{"compound": "amorphous InGaZnO4 of low density (5.24 g/cm³)", "system": "Zn atom (bonded to 3 O and 1 H; to 4 O without the defect; 1.73 Å from the defect) at an O vacancy holding one H (charge +1; as H on metal; the missing O was bonded to 2 Ga and 1 Zn; nearest metals Ga at 1.7 Å, Zn at 1.8 Å, Ga at 2.8 Å, Zn at 3.4 Å and Ga at 3.7 Å)", "method": "r²SCAN", "remark": "not checked against measurements; a learned potential made the glass; the structure isn't a minimum in HSE06; includes a lasting rearrangement of the glass; without the cell's charged background, about 0.2 eV higher per unit of positive charge; with the core hole its sign may differ", "Zn 1s BE shift (initial state only) vs. mean Zn BE of the defect-free film [eV]": 1.06, "initial-state zinc 1s core-electron binding energy minus that of the same atom without the defect [eV]": 0.86}